Computed values

1. Cs4Ga2Se5 in P-1: r²SCAN+rVV10 heat of formation -1.3 eV/atom
2. rhombohedral Hf₂GeAs in R3̄m, No. 166: DFT-r2SCAN D(EF) 0.38 per eV per atom
3. trigonal Sr₃Se₂S in P3̄m1, No. 164: DFT-HSE06 theoretical Eg^dir 3.71 eV, theoretical electronic band gap Eg with SOC included 2.98 eV, theoretical smallest direct gap including spin–orbit coupling (SOC) 3.61 eV
4. tetragonal La₅Mg₄Ag₄ in I4/m, No. 87: DFT-r2SCAN L* 82, CIELAB a* -1, CIE b* 6, CIELAB chroma C* 7
5. orthorhombic Na₂AuP in Cmcm, No. 63: DFT-r2SCAN single-crystal elastic constant C11 75.9 GPa, single-crystal elastic constant C12 14.3 GPa, single-crystal elastic constant C13 5.8 GPa, single-crystal elastic constant C22 80.6 GPa, single-crystal elastic constant C23 40.1 GPa, single-crystal elastic constant C33 57.3 GPa
6. Ba2MgPuS5 in Cmc21: DFT-HSE06 theoretical bandgap 1.6 eV
7. monoclinic C₁₀H₁₀Cl₂N₂O₂ in P2₁, No. 4: r²SCAN+rVV10 average atomic basin volume of carbon from Bader analysis 9.4 Å^3, average atomic basin volume of hydrogen from Bader analysis 6.3 Å^3, average atomic basin volume of oxygen from Bader analysis 15.0 Å^3, average atomic basin volume of nitrogen from Bader analysis 12.2 Å^3, average atomic basin volume of chlorine from Bader analysis 30.4 Å^3
8. monoclinic C₈H₅NO in P2₁/c, No. 14: r²SCAN+rVV10 shifted to the HSE06 gap E_onset (direct absorption, α = 1/μm) 3.98 eV, theoretical absorption threshold measured from the band-gap energy 0.08 eV, E_onset (direct absorption, α = 10/μm) 4.28 eV, direct-transition absorption coefficient α(589 nm) 0.00 per μm, maximum theoretical PV efficiency for a 0.5-micrometer-thick absorber (direct absorption only) 0.0 %